Simulation summary

| compound | symmetry | case | method | result |
|---|---|---|---|---|
| HfO2 | P42/nmc | Al on Hf's site | DFT-r2SCAN | off-centre displacement of the Al atom at charge +1 0.29 Å |
| vanadium disilicide (VSi₂) | P6₂22 | C40-type, sheared along [-12-10] on the (0001) plane, remaining stresses relaxed to zero | DFT-r2SCAN | bond length d of the most stretched Si–Si pair at a shear strain of 17.5% 2.615 Å; bond length d of the most stretched Si–Si pair at a shear strain of 19.2% 2.634 Å; bond length d of the most stretched Si–Si pair at a shear strain of 20.1% 2.640 Å; bond length d of the most stretched Si–Si pair at a shear strain of 21% 2.648 Å; bond length d of the most stretched Si–Si pair at a shear strain of 24.5% 2.538 Å |